Simulation summary

At the PET-OMAD-S (machine-learned potential) level, Sc4Se3N in Pm-3m (remark: doubtful: the cell and its end members may not have kept one structure) shows an energy of mixing from ScSe and ScN in the Fm-3m structure of 328.1 meV/atom.